Simulation summary

## RbCuInF6 (P-31m)
DFT-PBEsol results
net spin moment: 0.13 μB per atom

## Li2BaCrO4 (I-42m), spins up-up-down-down
DFT (r2SCAN) results
net spin moment: 0.00 μB per atom

## Al2 Co1 Pt1 (P21, no. 4), +0.75% axial strain in the [100] direction
DFT (r2SCAN) results
net spin moment: 0.26 μB per atom

## Co1 Ni1 Pd1 (Imm2, no. 44), +1.6% (001) biaxial strain
DFT-PBEsol results
net spin moment: 0.93 μB per atom